Computed values

Calculations on an O-vacancy defect near the Hf0.5Zr0.5O2(100) (orthorhombic)/SiO2 (amorphous) interface (d = 4.4 Å from interface 1 into a-SiO2, local coordination 2 × Si) with HISS (remark: one site in one model; shallow levels aren't counted) yield a stable charge with the Fermi level at the VBM of orthorhombic Hf0.5Zr0.5O2 of 2 e and a stable charge with the Fermi level at the CBM of orthorhombic Hf0.5Zr0.5O2 of 0.00 e.